DFT results

Within r2SCAN meta-GGA, N3 Nb1 Ta2 (No. 156) is found to have a lattice parameter a of 3.151 Å, a c lattice constant of 18.20 Å, a mass density of 10.54 g/cc and an average nearest-neighbor distance ⟨d_NN⟩ of 1.971 Å.